Computed values

the reaction CH2C(C)CHO* + O* → CH2C(C)CO* + OH* on Ru(10-15) by harmonic transition-state theory on rev-vdW-DF2 (remark: this method missed its lab check on barriers) → log10 of the site-normalized forward rate constant in s⁻¹ at unit coverages, 200 °C -4.1, log10 of the site-normalized forward rate constant in s⁻¹ at unit coverages, 300 °C -1.1, log10 of the site-normalized forward rate constant in s⁻¹ at unit coverages, 400 °C 1.0, lg(k_rev/s⁻¹) at 300 °C, site-normalised, unit coverages 0.7